With r2SCAN meta-GGA, we obtain for cubic ordered Ba0.5Ca0.5HfO3 (space group #225) (on the lattice of BaCaTi2O6) an electron effective mass m* of 0.45 m0. With TPSS, we obtain for KMgYN2 (space group P-4m2) (at 2 GPa) an electron effective mass m* of 0.33 m0. Calculations on tetragonal ordered Ba0.5Sr0.5HfO3 (space group #123) (+3% shear strain between [110] and [001]) with DFT (PBE) (remark: doubtful: the result may have an error that comes from the set-up or the analysis) yield an electron effective mass m* of 0.49 m0. Calculations on RbSnBr3 (space group Pm-3m) (+0.5% biaxial strain in the (111) plane) with DFT (PBE) yield an electron effective mass m* of 0.13 m0. With vdW-DF-cx, we obtain for LiMg6GaO8 (space group P4/mmm) an electron effective mass m* of 0.43 m0. With DFT (PBEsol), we obtain for orthorhombic CaCdS2O8 (space group #38) (+1.2% uniaxial strain along [100]) an electron effective mass m* of 0.52 m0. With r2SCAN+D3(BJ), we obtain for orthorhombic ordered Sn0.5Si0.25Ge0.25O2 (space group #47) (+1% uniaxial strain along [100], other dimensions held) an electron effective mass m* of 0.24 m0. Calculations on a sheet of Al2SeS with DFT-LDA yield an electron effective mass m* of 0.52 m0. Calculations on Cd2MgS3 (space group P3m1) (+1.2% biaxial strain in the (0001) plane) with GLLB-SC yield an electron effective mass m* of 0.21 m0. With r2SCAN meta-GGA, we obtain for tetragonal ordered Hf0.5Zr0.5O2 (space group #113) (remark: doubtful) an electron effective mass m* of 0.87 m0. With PBE+D3(BJ), we obtain for rhombohedral CuHFCl (space group #160) (+1% biaxial strain in the (0001) plane) an electron effective mass m* of 0.36 m0. Calculations on rhombohedral ZnSiN2 (space group #160) (at 5 GPa) with MS2 yield an electron effective mass m* of 0.24 m0.